First-principles data

Ag2 Ba1 S4 Sn1 [I222, #23], -3.6% axial strain along [010] at fixed cross-section by GW (G0W0 from HSE06) → theoretical energy gap 1.7 eV [experimental value: unstrained Ag2 Ba1 S4 Sn1 (orthorhombic, I222): band gap 1.77 eV (single crystal)]
Cu1 La2 Sr1 [P4mm, #99] by PET-OMat-S (machine-learned potential) → B_0 24 GPa